DFT results

GeSi6C6Sn in R3m, +2% uniaxial strain along [11-20], other dimensions held
functional: MACE-MPA-0 (machine-learned potential)
strain energy: 4.103 meV/atom
σ (uniaxial, tension positive): 5.150 GPa

GaSbSe2Te, freestanding sheet, +1.5% biaxial strain in its plane
functional: PET-MAD-S 1.6 (machine-learned potential)
strain energy: 3.456 meV/atom
avg. in-plane σ_2D (tension > 0): 1.345 N/m

MgCdS2 in R3m, -1.5% biaxial strain in the (10-10) plane
functional: DFT (PBE)
strain energy: 2.823 meV/atom
mean in-plane stress (negative in compression): -1.133 GPa

trigonal Te in P3_121, +1.5% shear strain between [1-100] and [11-20]
functional: r2SCAN+D4
strain energy: 0.266 meV/atom
shear stress component: 0.165 GPa

Co3O4 in Fd-3m, +3.6% shear strain between [001] and [110]
functional: MACE-MPA-0 (machine-learned potential)
strain energy: 2.335 meV/atom
shear stress component: 2.070 GPa

Zn2InAlO5 in P63/mmc, +2% biaxial strain in the (0001) plane, other dimensions held
functional: WC
strain energy: 9.950 meV/atom
mean in-plane stress (negative in compression): 6.633 GPa

YSc3AlInN6 in Pmm2, +1.6% uniaxial strain along [100], other dimensions held
functional: MACE-MPA-0 (machine-learned potential)
strain energy: 3.605 meV/atom
σ (uniaxial, tension positive): 6.023 GPa

SnGeSi4 in P-1, -1% uniaxial strain along [010]
functional: DFT (PBEsol)
strain energy: 0.932 meV/atom
σ (uniaxial, tension positive): -1.317 GPa

Pt4SiGe3 in Pm, +3% biaxial strain in the (100) plane, other dimensions held
functional: PET-OMAD-S (machine-learned potential)
strain energy: 27.54 meV/atom
mean in-plane stress (negative in compression): 8.553 GPa

Pt2Ni2GeSi3 in Pm, +1.6% biaxial strain in the (100) plane, other dimensions held
functional: DFT (PBE)
remark: doubtful
strain energy: 7.532 meV/atom

Ge2As2Te5 in P-3m1, -0.8% biaxial strain in the (0001) plane
functional: DFT-LDA
strain energy: 1.190 meV/atom
mean in-plane stress (negative in compression): -0.828 GPa

CdZnS2 in R3m, +1.12% shear strain between [11-20] and [1-100]
functional: PET-OMat-S (machine-learned potential)
strain energy: 0.247 meV/atom
shear stress component: 0.301 GPa

Sr3ZrHf2O9 in P4/mmm, +1.5% biaxial strain in the (001) plane
functional: PET-MAD-S 1.6 (machine-learned potential)
strain energy: 7.320 meV/atom
mean in-plane stress (negative in compression): 5.427 GPa

ZrWC2 in P-6m2, +1.2% uniaxial strain along [1-100]
functional: SevenNet-0 (machine-learned potential)
strain energy: 1.180 meV/atom
σ (uniaxial, tension positive): 2.631 GPa

alpha-Ga2O3, +1.6% biaxial strain in the (0001) plane, other dimensions held
functional: MACE-MPA-0 (machine-learned potential)
strain energy: 7.636 meV/atom
mean in-plane stress (negative in compression): 7.395 GPa

h-BN in P63/mmc, -3% biaxial strain in the (0001) plane
functional: rev-vdW-DF2
strain energy: 59.24 meV/atom
mean in-plane stress (negative in compression): -37.80 GPa